amorphous mixed oxide of indium, gallium and zinc in the atomic proportions 2:1:2, In atom (with a share of the trapped electrons; neighbours O at 2.21, 2.22, 2.34 and 2.64 Å; nearest metal Ga at 3.09 Å; 1.89 Å from the defect) at an O vacancy (charge 0; the missing O was bonded to 2 In and 1 Zn; nearest metals In at 1.9 Å, Zn at 2.3 Å, Zn at 2.6 Å, In at 2.7 Å and Zn at 3.2 Å)
functional: r²SCAN
remark: a learned potential made the glass; it may ionize in a larger cell
excess s-electron population in the atomic sphere over that of the same atom in the absence of the defect: 0.26

zinc blende indium monophosphide, Re at the In position (ReIn), net magnetization 2 μB (q = +2), 1 μB (q = +1)
functional: r²SCAN
ΔQ (+2/+1): 1.35 amu^½ Å
largest atomic displacement between the +2 and +1 charge states: 0.04 Å

amorphous GaZnO_x (Ga/Zn = 1/5), Zn atom (neighbours O at 1.88, 1.89 and 1.93 Å; nearest metal Zn at 2.64 Å; 2.19 Å from the defect) at an O vacancy (charge +2; the missing O was bonded to 1 Ga and 2 Zn; nearest metals Zn at 2.2 Å, Zn at 2.3 Å, Ga at 2.7 Å, Ga at 3.1 Å and Zn at 3.3 Å)
functional: r²SCAN
remark: such values missed their lab check; a learned potential made the glass; includes a lasting rearrangement of the glass
C_Q(⁶⁷Zn): 52.8 MHz
asymmetry parameter of the nuclear quadrupole interaction: 0.04

amorphous In-Ga-Zn oxide (In:Ga:Zn = 5:1:3), Ga atom (bonded to 4 O; to 6 O without the defect; 3.17 Å from the defect) at interstitial H (charge -1; as H on metal; nearest metals Zn at 1.7 Å, Zn at 1.9 Å, In at 2.3 Å, Ga at 2.4 Å and Zn at 3.1 Å)
functional: LAK on r2SCAN geometries
remark: such values missed their lab check; a learned potential made the glass; usually not the lowest form at this charge
⁷¹Ga quadrupolar coupling constant C_Q: 27.5 MHz

ZrO$_{2}$:(Ca,Nb) in the polar Pca2₁ phase, on 6.25% and 12.5% of cation sites respectively, 0 GPa, Zr$_{26}$Nb$_{4}$Ca$_{2}$O$_{64}$ quasirandom supercell, single configuration
functional: r²SCAN
remark: not checked against measurements
theoretical E$_{gap}$ (counting any defect levels): 3.54 eV

Al diffusion along the coincidence-site-lattice interface between Mo(110) and Ti-terminated TiN(111), domain-matched at 14:13 surface unit cells, 0.8° twist, TiN carrying strains of 0.2% and -2.7%
functional: PBEsol
remark: the same calculation in r2SCAN missed its lab check; an idealized interface
Q = E$_{f}$ + E$_{m}$ along [$\bar{1}$11] (E$_{f}$ = 0 if no defect must form): 4.00 eV
Q = E$_{f}$ + E$_{m}$ along [1$\bar{1}$2] (E$_{f}$ = 0 if no defect must form): 4.00 eV

bare β-Ga2O3(010), F atom (bonded to C; F-C 1.32 Å; one of 3 alike) of intact adsorbed hexafluoroacetylacetone (enol), coverage 0.73 per nm²
functional: r2SCAN+rVV10
remark: the surface is metastable, as it has a lower form; at best metastable, as a reacted form is lower; a bond of the surface opens
vertical position with respect to the top non-H surface atom prior to adsorption: 3.2 Å

decomposition of surface-bound HCHO to surface-bound CH$_{2}$ and O on Ru(0001) with 2.0 coadsorbed CH$_{2}$CHCHCH$_{2}$ per nm², surface cell area 1.02 nm²
functional: RPBE//rev-vdW-DF2
remark: not checked against measurements
Δ$_{r}$E for separately adsorbed species: -0.82 eV

alpha-Al2O3 in R-3c, Ir on Al's site, charge -2, spin 1, about C3 symmetry, nucleus: Al with 6 O at 1.81 to 2.08 Å, 2.76 Å from the atom with the most spin, mean of 3 alike
functional: r2SCAN on HSE06 geometries
remark: this charge is never the stable one
²⁷Al nuclear quadrupole coupling constant (NQCC): -2.93 MHz
Voronoi spin population of the atom: 0.001 electrons

SiO2 in P42/mnm, rutile-type structure, in tension along [100], other stresses relaxed
functional: RPBE
remark: the same calculation in r2SCAN missed its lab check; in r2SCAN an instability sets in before the peak
theoretical tensile strength, taken at the first true-stress peak: 24.8 GPa

SiO2 on Si(001) under 1.5% biaxial compression, Si dangling bond (backed by three O) (charge 0; spin moment 1 μB; 3.3 Å into the amorphous SiO2 from the interface; nearest its centre are Si at 0.0 Å, O at 1.6 Å and O at 1.6 Å) in a stack
functional: PBEsol on HSE06 geometries
remark: atoms' shifts narrowly missed their lab check; one small model of the interface
defect-induced O 1s XPS binding energy shift in the initial-state approximation, averaged over 2 atoms located 3.5 Å from the center of the defect: 0.04 eV
defect-induced initial-state O 1s core-level shift for one atom 3.6 Å from the defect center: -0.01 eV
defect-induced initial-state O 1s core-level shift for one atom 3.7 Å from the defect center: 0.05 eV
defect-induced initial-state Si 2p core-level shift for one atom 3.7 Å from the defect center: 0.03 eV
defect-induced initial-state O 1s core-level shift for one atom 3.8 Å from the defect center: 0.02 eV
defect-induced O 1s XPS binding energy shift in the initial-state approximation, averaged over 3 atoms located 3.9 Å from the center of the defect: 0.00 eV

Ti substituting for Ni at the (101) twin boundary in MnP-type NiSi, 0.99 solute atoms per nm²
functional: RPBE
remark: not checked against measurements; a lower structure may exist
segregation energy at the most favorable site relative to the corresponding bulk NiSi site, negative if segregating: -1.07 eV

P diffusion along the coincidence interface of Ru(0001) with Si-terminated 3C-SiC(111), domain-matched at 4:3 surface unit cells, 30° twist, SiC carrying strains of 1.4% and 1.4%
functional: PBEsol
remark: the same calculation in r2SCAN missed its lab check; an idealized interface
activation energy for migration of the P–vacancy pair on Ru sites along [2$\bar{1}$$\bar{1}$0]: 1.15 eV
activation energy for migration of the P–vacancy pair on Ru sites along [01$\bar{1}$0]: 1.15 eV
energy barrier for P interstitial or interstitialcy migration along [2$\bar{1}$$\bar{1}$0]: 0.93 eV
energy barrier for P interstitial or interstitialcy migration along [01$\bar{1}$0]: 0.93 eV

reaction CoCp(CO)2* → Co(cyclo[CCHCHCHCH])(CO)2* + H* on Si-terminated CoSi2(111) precovered with 6.1 I per nm², surface cell area 1.49 nm²
functional: r2SCAN+rVV10//rev-vdW-DF2
remark: the same calculation in rev-vdW-DF2 missed its lab check on clean surfaces' barriers; the layer rearranges into a higher form than its reference, and a lower one may exist; the search may have missed a lower arrangement of the layer; it binds differently on the clean surface
transition-state destabilisation relative to the clean surface, both energies referenced to the gas (positive = less stable): 2.01 eV

amorphous mixed oxide of indium, gallium and zinc in the atomic proportions 10:1:1, O atom (bonded to 2 In and 1 Ga at 1.91 to 2.25 Å), sample 6, generated by quenching, no defect introduced
functional: HSE06 on r2SCAN geometries
remark: such values missed their lab check; a learned potential made the glass
¹⁷O QCC (C_Q): 5.03 MHz

RhO(acac)* → RhO* + acac* on Rh(100), acac: acetylacetonate
functional: r2SCAN+rVV10//rev-vdW-DF2
remark: this method puts whole depositions too far uphill
Δ$_{r}$E for separately adsorbed species: 0.36 eV

amorphous InZnO_x (In/Zn = 2/1), O atom (neighbours Zn at 2.03 Å (which has 4 O), Zn at 2.10 Å (5 O), In at 2.10 Å (5 O), In at 2.10 Å (6 O)), sample 1, generated by quenching, no defect introduced, smeared by 1 eV, energy axis anchored to the peak position measured for ZnO
functional: r2SCAN with half a core hole
remark: not checked against measurements; a learned potential made the glass
O K-edge σ$_{abs}$ at peak 1 of 3: 0.84 Mb
O K-edge absorption cross section at the 2nd of 3 peaks: 1.01 Mb
O K-edge absorption cross section at the 3rd of 3 peaks: 0.87 Mb

amorphous mixed oxide of indium, gallium and zinc in the atomic proportions 3:2:1, O atom (bonded to 2 In and 1 Ga; 3.69 Å from the defect) at an O vacancy with one H 2.4 Å away (charge -1; as H on metal; the missing O was bonded to 1 In, 1 Ga and 2 Zn; the metals nearest to the vacant site are In at 1.7 Å, In at 1.9 Å, Ga at 2.5 Å, In at 2.5 Å and In at 3.4 Å)
functional: LAK on r2SCAN geometries
remark: such values missed their lab check; a learned potential made the glass; it may ionize in a larger cell; metals trap two of the electrons, and in HSE06 such forms are almost never as stable as charge +1
¹⁷O QCC (C_Q): 3.19 MHz

Fe in Im-3m, in shear on (112) along [11-1], other stresses relaxed
functional: PBEsol
remark: past the first instability in PBEsol
bond length d of the most stretched Fe–Fe pair at a shear strain of 24.5%: 2.689 Å
bond length d of the most stretched Fe–Fe pair at a shear strain of 28%: 2.734 Å
bond length d of the most stretched Fe–Fe pair at a shear strain of 31.5%: 2.783 Å
bond length d of the most stretched Fe–Fe pair at a shear strain of 35%: 2.828 Å
bond length d of the most stretched Fe–Fe pair at a shear strain of 38.5%: 2.854 Å

substitutional indium (In_Hf) near the interface in an amorphous HfO$_{2}$-on-InGaZnO$_{4}$ stack, both layers amorphous, 6-coordinated site (all O) in amorphous HfO$_{2}$, 1.5 Å away from interface 1
functional: HSE06
remark: one site in one model; a metastable level; includes a wider rearrangement of the stack; involves a charge at which the stack's own anions bond to each other; not converged with the cell's size; this method missed its lab check
E$_{t}$ − E$_{v}$ (+1/0), a-InGaZnO$_{4}$: 2.52 eV
trap depth below the conduction band of amorphous InGaZnO$_{4}$, +1/0 transition: 0.10 eV
E$_{t}$ − E$_{v}$ (+1/0), a-HfO$_{2}$: 2.22 eV
trap depth below the conduction band of amorphous HfO$_{2}$, +1/0 transition: 3.34 eV

HfO2 in Pca21, Sr on Hf's site next to Ta on Hf's site, charge 0, spin 1/2, about C1 symmetry, nucleus: Ta with 7 O at 1.85 to 2.27 Å, part of the defect, 3.71 Å from the atom with the most spin
functional: DD-PBE0 on HSE06 geometries
remark: this charge is never the stable one; the electron may be partly the host's own
Voronoi spin population of the atom: 0.000 electrons

Si$_{0.5}$Ge$_{0.5}$(100)-(2×1) with one H on each dimer atom, then H replaced by Cl at 3.3 per nm², recoil ejection of SiCl from the surface, 9.558 eV recoil along the outward surface normal applied to SiCl as a unit, 2 Si-Si and 1 Si-Ge surface bonds, Si 2.00 Å beneath the topmost atom, 1.22 nm² supercell, T = 0 K, single MD trajectory
functional: r2SCAN molecular dynamics
local moment μ(SiCl) (within atomic spheres, t = 108.08 fs): 0.17 Bohr magnetons
local moment μ(SiCl) (within atomic spheres, t = 134.48 fs): 0.26 Bohr magnetons

P42/nmc-phase HfO$_{2}$ whose cation sites are 6.25% La and whose O sites are 1.56% vacant, the vacancies compensating the dopant, epitaxially strained to the (001) plane of the polar phase at 0% biaxial strain, in its own lowest-energy orientation, single Hf$_{30}$La$_{2}$O$_{63}$ SQS
functional: r2SCAN+rVV10
remark: this method missed its lab check; the tetragonal cell is distorted, and is tetragonal only on average
relative energy with respect to the ferroelectric Pca2_1 film: 57.0 meV per formula unit

amorphous InZnO_x (In/Zn = 1/1), Zn atom (bonded to 4 O; 3.48 Å from the defect) at an O vacancy holding one H (charge -1; as H on metal; the missing O was bonded to 1 In and 2 Zn; nearest metals Zn at 1.7 Å, In at 1.9 Å, Zn at 2.0 Å, Zn at 3.1 Å and Zn at 3.4 Å)
functional: LAK on r2SCAN geometries
remark: such values missed their lab check; a learned potential made the glass; it may ionize in a larger cell; metals trap two of the electrons, and in HSE06 such forms are almost never as stable as charge +1
C_Q(⁶⁷Zn): 35.2 MHz

Ir(CH$_{2}$CHCH$_{2}$)(CO)* → Ir(CH$_{2}$CHCH$_{2}$)* + CO* on Ir(100)
functional: rev-vdW-DF2
remark: this method missed its lab check
energy barrier for the surface reaction from the adsorbed initial state: 0.31 eV

cubic BN (F-43m) with Mg on 3.12% of the B sites (2.7×10²¹ cm⁻³), periodic array of neutral dopants, at the undoped r2SCAN lattice, no spin-orbit coupling
functional: TASK on r2SCAN geometries
remark: not checked against measurements; its carriers are neither clearly free nor bound
CBM shift upon doping, with host-core alignment: 0.052 eV
retained spectral weight at the conduction band minimum (CBM): 97 %
magnesium character of the conduction band edge: 1.8 %
CB edge exchange splitting (minority spin minus majority spin): 0.002 eV

periclase (magnesium monoxide), pair made of B at the Mg position and Sc at the Mg position (BMg–ScMg), minimum-energy configuration at every charge state
functional: HSE06
remark: not checked against measurements
relaxation volume in charge state +1 with the Fermi level at the valence band maximum: 5.8 Å^3
relaxation volume for q = +1, E$_{F}$ at the CBM: 16.1 Å^3

wurtzite gallium mononitride in P6$_{3}$mc, no. 186, Rh at the Ga position (RhGa), charge -1, spin 3/2, about C3v symmetry, nucleus: Rh with 4 N at 2.13 Å, part of the defect and with the most spin
functional: HSE06
Voronoi spin population of the atom: 2.119 electrons
s-orbital spin population in the atom's PAW sphere: 0.004 electrons
spin-up minus spin-down p occupation in the atom's PAW sphere: 0.064 electrons
d-orbital spin population in the atom's PAW sphere: 1.858 electrons
N$_{f}$↑ − N$_{f}$↓ in the atom's PAW sphere: 0.001 electrons

interstitial Se atom inside a free-standing 2H-WSe$_{2}$ monolayer at +4% biaxial strain
functional: r2SCAN+rVV10
remark: the same atoms are lower as another defect; such values missed their lab check
(0/+) charge transition level above the VBM: 0.29 eV
(0/+) charge transition level below the CBM: 0.82 eV

defect-free O site near the interface of GeO$_{2}$ on the Ge(001) substrate, 0.6 Å into the amorphous GeO2 from interface 1, total charge +1, reaction: H in a bond of the channel → H on the interface's O
functional: HSE06
remark: one path at one site in one model; an end point may not be fully relaxed; more than one step, with one saddle converged; not checked against measurements
backward barrier: 2.12 eV

AsH$_{3}$ adsorbate on the clean (111) surface of palladium, coverage 0.95 × 10¹⁴ cm⁻², molecular state
functional: RPBE
remark: the same calculation in r2SCAN+rVV10 missed its lab check; at best metastable, as a reacted form is lower in r2SCAN+rVV10
adsorbate binding energy E$_{b}$ (more negative = stronger binding): -0.56 eV

the gas-phase dissociative electron attachment e⁻ + BF3(thf) → BF2(thf)⁻ (as loosely held pieces) + F, thf: tetrahydrofuran
functional: CCSD(T)//ωB97X-D3(BJ)
remark: not checked against measurements
0 K thermochemical threshold energy: 6.55 eV